formula & space group & case & functional & cell volume per atom [Å³/atom] \\
\hline
NbTaSe$_{5}$ & I4mm & external pressure of 2 GPa & MACE-MPA-0 (machine-learned potential) & 38.2 \\
MoNbTa$_{2}$C$_{4}$ & C2/m & (100) in-plane biaxial strain of +0.75% & DFT-PBEsol & 10.9 \\
ordered WS$_{0.25}$Se$_{1.75}$ & P3m1 & - & GFN1-xTB (tight binding) & 18.6 \\
ordered Ta$_{0.5}$Nb$_{0.5}$WS$_{4}$ & Cmmm & - & DFT (LDA) & 18.7 \\